{"formula": "RuSi", "sg": "Pm-3m", "case": "dissolved Sb, rich limits set by the pure elements or spontaneous vacancies, ignoring other compounds", "xc": "r2SCAN meta-GGA", "remark": "this method missed its lab check; may not be converged with the cell's size; this route is in doubt", "equilibrium activation energy Q for diffusion via Ru vacancies in the Ru-rich limit, measured from its lowest-energy site [eV]": 6.87, "Si-rich equilibrium activation enthalpy of diffusion via V_Ru, with its most stable site as the zero of energy [eV]": 6.06}
{"formula": "Ru₂Al₃", "sg": "I4/mmm, No. 139", "case": "W dissolved, rich limits from the elemental reference phases or the onset of spontaneous vacancy formation, neglecting secondary compound phases", "xc": "RPBE on r²SCAN geometries", "remark": "the same calculation in r2SCAN missed its lab check; this route is in doubt", "equilibrium activation energy Q for diffusion via Ru vacancies in the Ru-rich limit, measured from its lowest-energy site [eV]": 7.68, "Al-rich equilibrium activation enthalpy of diffusion via V_Ru, with its most stable site as the zero of energy [eV]": 3.46}